| Compound | Space group | System | Method | Remark | net spin moment [μB/atom] | measured |
|---|---|---|---|---|---|---|
| YFe2Co | R-3m | - | DFT-PBE | - | 1.4 | - |
| trigonal ytterbium manganese antimonide YbMn2Sb2 | P-3m1, No. 164 | -3% (0001) biaxial strain | WC | - | 0.0 | - |
| L12 MnNi3 | Pm-3m | - | optB88-vdW | - | 1.1 | saturation moment per atom = 1.02 μB (atomically ordered) |
| tetragonal cesium rubidium manganese fluoride Cs2RbMnF6 | I4/mmm, No. 139 | - | DFT (r2SCAN) | - | 0.4 | - |
| tetragonal MnFeCo intermetallic | I4mm, No. 107 | - | DFT-PBEsol | doubtful | 0.4 | - |
| tetragonal Ti2Mo2Co5Ni intermetallic | P4/mmm, No. 123 | - | DFT-PBE | - | 0.6 | - |
| triclinic cobalt iron vanadium oxide CoFe2VO6 | P-1, No. 2 | - | PBE+U | - | 0.0 | - |
| cubic cobalt nitride Co5N8 | F-43m, No. 216 | - | optB88-vdW | - | 0.1 | - |
| tetragonal zirconium chromium nitride ZrCrN2 | P4/mmm, No. 123 | - | DFT-PBEsol | - | 0.7 | - |
| Cs4Rb2Fe2O5 | C2/m | - | DFT (r2SCAN) | - | 0.0 | - |
| MnCoTe2 | Pmma | -3% biaxial strain in the (001) plane, other dimensions held | DFT-PBEsol | - | 0.5 | - |
| cubic cesium vanadium lead iodide Cs2VPbI6 | Fm-3m, No. 225 | - | DFT-PBEsol | - | 0.3 | - |
| tetragonal yttrium cobalt nickel oxide Y2CoNiO6 | P4mm, No. 99 | with the lattice vectors of Bi2CoNiO6 | DFT-PBE | - | 0.1 | - |
| orthorhombic barium manganese tantalum oxide Ba4MnTaO8 | Cmmm, No. 65 | - | PBE+U | - | 0.0 | - |
| cubic Laves phase LuFe2 | - | FM spin arrangement | LDA (VWN) | - | 1.0 | LuFe2 (Fd-3m): saturation moment per atom = 0.967 μB |
| monoclinic potassium manganese iron fluoride K2MnFeF8 | P2_1/c, No. 14 | - | DFT (r2SCAN) | - | 0.1 | - |
| monoclinic CoAg intermetallic | P2/m, No. 10 | with the lattice vectors of CoCu | DFT-PBEsol | - | 0.7 | - |
| hexagonal Fe2AsBr | P-6m2, No. 187 | ferromagnetic (10-10) sheets with alternating magnetization | DFT (LDA) | - | 0.0 | - |
| rhombohedral Ru2Co4InAl intermetallic | R-3m, No. 166 | with the lattice vectors of Fe2Co4InAl | DFT (LDA) | - | 0.9 | - |
| orthorhombic EuPdCd4 intermetallic | Cmcm, No. 63 | - | PBE+U | - | 1.2 | - |
| tetragonal titanium tantalum oxide TiTaO4 | P-42_1m, No. 113 | -0.75% (001) biaxial strain | SCAN | - | 0.2 | - |
| Heusler Ru2FeSn | - | +2.4% (001) biaxial strain | WC | - | 1.0 | unstrained Ru2FeSn (Heusler, Fm-3m): saturation moment per atom = 0.825 μB (77 K, in a field of 7 kOe) |
| trigonal Fe2Ni intermetallic | P-3m1, No. 164 | - | DFT (LDA) | - | 2.0 | - |
| tetragonal CoPd2Ni intermetallic | P4/mmm, No. 123 | - | LDA (VWN) | - | 0.8 | - |
| rhombohedral CuFeC2O6 | R-3, No. 148 | - | r2SCAN0 | - | 0.5 | - |
| cubic ZrMn2 intermetallic | Fd-3m, No. 227 | with the lattice vectors of ZrV2 | DFT-PBE | - | 0.7 | - |
| cubic iron silicide FeSi | Fm-3m, No. 225 | - | revPBE | not the ground state | 0.6 | FeSi (phase not stated): saturation moment per atom = 0.1 μB (5 K, disordered alloy, per Fe atom, magnetisation measurements) |
| tetragonal manganese aluminum gallium carbide Mn6AlGaC2 | P4/mmm, No. 123 | with the lattice vectors of Mn6InGaC2 | DFT-PBE | - | 0.9 | - |
| half-Heusler ErNiSb | F-43m, No. 216 | -0.75% (001) biaxial strain | DFT (r2SCAN) | - | 1.0 | - |
| NiAs-type CrTe | - | +2.4% (11-20) biaxial strain | DFT-PBE | - | 1.8 | unstrained CrTe (P63/mmc): saturation moment per atom = 1.25 μB (0 K) |
| Mn2ZnS3 | Immm | +3% uniaxial strain along [001] | HSEsol | not the ground state | 1.7 | - |
| trigonal niobium chromium nitride NbCrN2 | P3m1, No. 156 | - | DFT-PBE | - | 0.4 | - |